Calculated properties

We ran a collision-limit estimate on ωB97M-V//PBE0-D3(BJ) on the gas-phase reaction V(OMe)4 → V(OMe)3 + OMe (remark: not checked against measurements; unsure, as CCSD(T) disagrees) and found that its upper bound on log10(k∞/s⁻¹) at 200 °C is -16.3, its upper bound on log10(k∞/s⁻¹) at 300 °C is -10.0 and its upper bound on log10(k∞/s⁻¹) at 400 °C is -5.6. We ran RPBE ΔSCF on r2SCAN+rVV10 geometries on a surface Ta atom (bonded to 5 N, and to C of the adsorbate; 0.6 Å below the adsorbate-free surface's top heavy atom; one of 3 alike) beside intact adsorbed aniline on bare cubic TaN(100), distorted (coverage 0.65 per nm²) (remark: its lab check passed, but had no case like this; the thin slab distorts; the surface is metastable, as it has a lower form; the slab is probably too thin, so it may be 0.4 eV off) and found that its EB(Ta 4f7/2) − EB(substrate Ta 4f7/2) is -0.19 eV. When initially bare Al(100), after adsorbing 0.8 Cl per nm² (1.27 nm² cell) is calculated with r2SCAN+rVV10 (remark: from a provisional projection), the ICOHP(Cl-Al), mean for added Cl bonded to 2 Al is -3.75 eV and the average covalent bond order ICOBI between Cl and Al for newly added Cl bonded to 2 Al is 0.47. We ran rev-vdW-DF2 with HSE06 band edges on a magnesium atom occupying an yttrium lattice site (Mg_Y) in YAl3N4 in Cm (an ordered alloy, with the pure elements as reservoirs) (remark: not checked against measurements) and found that its defect formation energy at mid-gap is 0.80 eV and its most stable charge state with the Fermi level at midgap is -1 e. We ran LAK on r2SCAN geometries on an O atom (bonded to 1 In and 3 Zn; 2.48 Å from the defect) at interstitial H (charge -1; as H on metal; nearest metals Zn at 1.7 Å, Zn at 1.9 Å, Zn at 2.3 Å, Zn at 2.6 Å and Zn at 3.1 Å) in amorphous In-Zn-O with In:Zn = 1:5 (remark: such values missed their lab check; a learned potential made the glass; usually not the lowest form at this charge) and found that its ¹⁷O C_Q is 2.53 MHz. When an O atom (bonded to S, and to Al and Ni of the surface) of intact adsorbed SO2 on pristine NiAl (110) facet (coverage 1.08 per nm²) is calculated with r2SCAN on r2SCAN+rVV10 geometries, the Bader charge on O in the ground state is -1.33 e, the Bader charge of O with the core hole (hole charge included) is -0.84 e and the extra electrons in the adsorbate's Bader volumes with the core hole relative to the ground state (overestimate of charge transfer) is 0.61. We ran r2SCAN+rVV10 on antipolar orthorhombic (Pbca) HfO2 with Ce on 18.8% of the cation sites (stress-free, one quasi-random Hf26Ce6O64 cell) and found that its effective coordination number around Ce is 6.8, its mean interatomic distance from Ce to its bonded neighbors is 2.268 Å, its effective coordination number around Hf is 6.8, its mean interatomic distance from Hf to its bonded neighbors is 2.141 Å, its effective coordination number around O is 3.4 and its mean interatomic distance from O to its bonded neighbors is 2.157 Å. We ran HSE06 on interstitial carbon (C_i) in alpha-quartz silica in P3_221 (net spin 0 μB at charge +2 and 1 μB at charge +1) (remark: the same atoms are lower as another defect; one charge is never the lowest (negative U)) and found that its mass-weighted atomic displacement between the relaxed +2 and +1 charge states is 8.81 amu^½ Å and its maximum ionic displacement between the +2 and +1 charge states is 1.15 Å. When AlH(CH3)Cl adsorbed on Al/Co-terminated CoAl(110) is calculated with detailed balance with unit sticking on optB88-vdW//rev-vdW-DF2 (remark: the same calculation in rev-vdW-DF2 missed its lab check on binding energies; some starts fell apart, so it may be short-lived), the log10(kd/s⁻¹) for desorption at 200 °C is -10.3, the log10(kd/s⁻¹) for desorption at 300 °C is -5.5 and the log10(kd/s⁻¹) for desorption at 400 °C is -2.2. We ran optB88-vdW//rev-vdW-DF2 on the (110) surface of CoSi2 in Fm-3m (remark: not checked against measurements) and found that its E_surf is 1.8 J m⁻². We ran r2SCAN-D4/SMD//B3LYP-D4 on the OH⁻-induced splitting of the Si–Si linkage in SiH(SiH3)2-SiH3 (a molecular model of silicon) in water with N(CH3)4⁺ present (3 further explicit waters, etchant at 1 mol/L, its parts already together, associative path) (remark: this method missed its lab check; the change with temperature is unreliable) and found that its lg(k/s⁻¹) per bond from Eyring theory at 80 °C and c(preassociated etchant) = 1 mol/L is 2.2. When Ru(10-15) with adsorbed BH is calculated with optB88-vdW//rev-vdW-DF2 (remark: the same calculation in rev-vdW-DF2 missed its lab check), the formation energy relative to BH3(g) and H2(g) is -2.02 eV. We ran ωB97X-D3(BJ) on gaseous ZnBr2⁺ (doublet, cation of: zinc dibromide) and found that its stockholder (Hirshfeld) charge on Zn is 0.64 e, its Hirshfeld q_min(Br) is -0.07 e, its maximum Hirshfeld partial charge among the Br atoms is 0.43 e, its Hirshfeld spin density on Zn is 0.02, its minimum Br atomic spin population (Hirshfeld) is 0.03 and its max. Hirshfeld spin on any one Br atom is 0.95. When the reaction Hf(NMe2)4 → C8H23HfN4* + H* (by C-H scission; Hf(NMe2)4 = tetrakis(dimethylamido)hafnium) at a full inhibitor layer of 1,2-ethanedithiol (bound by ethanedithiol → C2H4* + 2 S* + H2; 2.0 per nm²), less one molecule per cell, on bare W(110) (1.48 nm² cell, gas at 10 Pa) is calculated with transition-state theory on optB88-vdW//r2SCAN+rVV10 (remark: not checked against measurements; with estimated vibrations), the Arrhenius parameter Ea for the rate constant from the adsorbed state at 250 °C is 0.33 eV, the base-10 logarithm of the unimolecular rate constant from the adsorbed state in s⁻¹ at 250 °C is 10.0, the log10 of the reverse rate constant in s⁻¹ at 250 °C is 9.9 and the log10 of the reaction probability at 250 °C is 0.0. When an O atom (in CH3O3S, which has no bond to the surface; bonded to S; accepting an H bond from O; one of 3 alike) of reacted MeSO3H (split into CH3O3S (with no bond to the surface) and H (on O)) on TiN(111) slab capped by a complete O plane in place of the next N plane, with one O–H bond per three capping O atoms (coverage 1.08 per nm²) is calculated with RPBE ΔSCF on r2SCAN+rVV10 geometries (remark: its lab check passed, but had no case like this; an idealized termination; other products may be lower; the hole is probably overscreened in this small cell), the O 1s binding energy (referenced to the Fermi level, calibrated to one measured line) is 531.99 eV. When an O atom (bonded to 2 In and 2 Zn; 3.65 Å from the defect) at interstitial H (charge +1; as a hydroxyl; nearest metals Zn at 2.5 Å, In at 2.6 Å, Ga at 2.9 Å, Zn at 2.9 Å and Zn at 3.1 Å) in InGaZnO4 quenched into the amorphous state at 3 K ps⁻¹ is calculated with HSE06 on r2SCAN geometries (remark: such values missed their lab check; a learned potential made the glass; includes a lasting rearrangement of the glass; the sign means little, as η is near 1), the ¹⁷O C_Q is -2.57 MHz.